DFT results

compound & space group & case & method & remark & result \\
\hline
Ti7CuAl6 & P2/m & neutral Al vacancy (site 3 of 3), 28-atom cell, from the pure elements & r2SCAN+rVV10 & doubtful: it includes the strain energy of another functional's geometry & formation energy 3.01 eV \\
Sc3CoIn2 & P4/mmm & (110) surface, 4.5 Å film & LDA+SOC & - & work function 3.93 eV \\
Ti2TaGe6 (titanium tantalum germanide) & #21 & (001) surface, 6.7 Å slab & r²SCAN & - & work function 4.27 eV \\
Ta8PdPt intermetallic & #2 & - & rev-vdW-DF2 & doubtful: it includes the strain energy of another functional's geometry & energy of mixing from Ta4Pt and Ta4Pd in the I4/m structure -1.545 meV/atom \\